Q: What does HSE06 hybrid DFT give for the (11-20) surface of In2S3 in R-3c (6.6 Å film)?
A: The calculated band gap is 1.85 eV.
As measured, bulk In2S3 (β, I41/amd) has a band gap of 2.1 eV (indirect).

Q: What does r2SCAN meta-GGA give for Fe_Mo in AlMoW2 in Ama2 (1-in-8 replacement)?
A: The density of states within about 0.4 eV of the Fermi level is 0.455 states/eV per atom.

Q: What does DFT (PBEsol) give for the (010) surface of BaAuSbTe3 in P21/m (6.7 Å film)?
A: The surface energy is 0.40 J/m².

Task: estimate the r2SCAN+rVV10 result for H_i[0] in In2Sc3YN6 in P-3m1 (supercell of 36 atoms).
Answer: calculated widest gap near the Fermi level 1.270 eV and calculated gap between filled and empty levels 0.000 eV